Crystal & Symmetry & Method & Remark & E_f [eV/atom] \\
\hline
MgGe2I6 & C2/m & MS0 & doubtful: it includes the strain energy of another functional's geometry & -0.68 \\